{"formula": "Si(110) covered with hydrogen except at the reacting site", "case": "band of the bend of SiH bonded to three Si (mixed with the bend of SiH bonded to Ge and two Si; 2 modes per cell) at the reacting site after the step SiH2Cl2(g) → SiHCl2* + H* (at two bonded surface atoms (bare Ge and bare Ge)), 1.3 nm² surface cell", "xc": "rev-vdW-DF2", "remark": "the product may have lower forms", "harmonic wavenumber (intensity-weighted mean) [cm-1]": 614}